Computed values

vdW-DF-cx gives Cu4LaSb3O4S2Se2 (space group I4mm) (remark: doubtful: it includes the strain energy of another functional's geometry) a mixing energy relative to Cu2Sb2O2SSe and Cu2La2O2SSe in the P4mm structure of -10.93 meV atom⁻¹.